When the (001) face of monoclinic InHBr (No. 12) (film thickness 13.4 Å) is calculated with HSE06, the ionization energy is 5.56 eV. We ran PBEsol on monoclinic Mg3Lu2ScN3O3 (No. 12) and found that its formation energy is -2.26 eV/atom. When the (110) face of tetragonal ScZrP2 (No. 123) (film thickness 10.5 Å) is calculated with r²SCAN, the mean distance to the closest neighbouring atom is 2.575 Å, the vertical distance between the film's topmost and bottommost nuclei is 8.137 Å and the minimum nearest-neighbour distance is 2.480 Å. We ran PBEsol on Hf4CuZn3 (P4/mmm) (remark: without LO-TO splitting) and found that its highest-frequency Γ mode without LO–TO splitting is 174 cm^-1. When the (100) face of monoclinic CaTl2Br4 (No. 12) (film thickness 18.3 Å) is calculated with HISS (remark: doubtful: it includes the strain energy of another functional's geometry), the surface energy per unit area is 0.07 J/m^2. We ran HSE06 on the neutral silver vacancy (V_Ag) (next to 6 Ag and 6 Al) in monoclinic Ag3Al5 (No. 10) (Ag-rich limit, 32-atom supercell) (remark: doubtful: it includes the strain energy of another functional's geometry) and found that its defect formation enthalpy ΔHf is 0.65 eV. We ran r²SCAN+D3(BJ) on arsenic at the sulfur position (As_S) in orthorhombic MgCdSTe (No. 24) (1 out of 8) and found that its ΔE_sub is 2.72 eV. When monoclinic In6Ga12As3Bi2Sb13 (No. 8) (near configuration) is calculated with TPSS (remark: doubtful: it includes the strain energy of another functional's geometry), the pair association energy (negative favors association) is -0.067 eV. When orthorhombic LuAlSi (No. 63) is calculated with PBEsol, the volume is 18.0 Å³ per atom. When indium at the silicon position (In_Si) in tetragonal iron disilicide (No. 123) (1 out of 16) is calculated with HSE06, the ΔE_sub is 1.32 eV. We ran HSE06 on orthorhombic Ba2SrO3 (No. 71) and found that its theoretical bandgap energy is 3.50 eV. We ran HSE06 on the (100) face of orthorhombic CrIr (No. 51) (film thickness 8.3 Å) and found that its theoretical bandgap energy is 0.00 eV. We ran PBEsol on copper at the zinc position (Cu_Zn) in monoclinic LaZnC (No. 12) (1 out of 8) and found that its electronic density of states near the Fermi level (within about 0.4 eV) is 0.695 states/eV per atom. When monoclinic Co2Pt5Ni5 (No. 12) is calculated with r²SCAN+rVV10, the electronic density of states near the Fermi level (within about 0.4 eV) is 0.949 states/eV per atom, the electron spin polarization in an energy window around EF is -62.72 % and the maximum spin magnetic moment on a single atom is 2.156 μB. When the (10-10) face of hexagonal LaCuIn (No. 189) (film thickness 12.9 Å) is calculated with r²SCAN+SOC (remark: doubtful: it includes the strain energy of another functional's geometry), the surface energy per unit area is 1.13 J/m^2. We ran MACE-MPA-0 (machine-learned potential) on tetragonal TiNi2Si2 (No. 129) and found that its volume is 13.3 Å³ per atom. When the (100) face of tetragonal CaPtGeSi2 (No. 107) (film thickness 10.7 Å) is calculated with LDA, the electronic density of states near the Fermi level (within about 0.2 eV) is 0.355 states/eV per atom. When the (100) face of tetragonal Cs2MgBr4 (No. 139) (film thickness 5.4 Å) is calculated with r²SCAN, the electron affinity (EA) is 1.35 eV. When cubic Mn8Co4Si3Ge (No. 215) is calculated with PET-OMat-S (machine-learned potential), the aggregate shear-wave velocity VS is 3.763 km/s and the θD^el is 555.2 K. When neutral oxygen at an interstitial site (O_i) in triclinic Zr5N2 (No. 2) (N-rich limit, 28-atom supercell) is calculated with r²SCAN, the defect formation enthalpy ΔHf is -5.54 eV. When zinc at the nickel position (Zn_Ni) in CdI2-type nickel(IV) oxide (with 16.7% zinc) is calculated with LDA, the net spin magnetisation per cell is 2 μB and the maximum spin magnetic moment on a single atom is 0.234 μB. When the (100) surface of HfTiNiSi2 (I-4m2) (9.5 Å film) is calculated with optB86b-vdW, the electron work function is 4.21 eV. When a neutral Ca-on-In antisite in CaInAlS4 (Cmcm) (28-atom cell) is calculated with DD-RSH-CAM (remark: doubtful), the net spin magnetisation per cell is 0.000 μB and the maximum spin magnetic moment on a single atom is 0.235 μB. We ran HSE06 on SrO (P63/mmc) and found that its theoretical lowest direct bandgap is 4.022 eV. In the lab, SrO (NaCl structure, Fm-3m) shows a smallest direct gap of 5.79 eV (2 K, at X).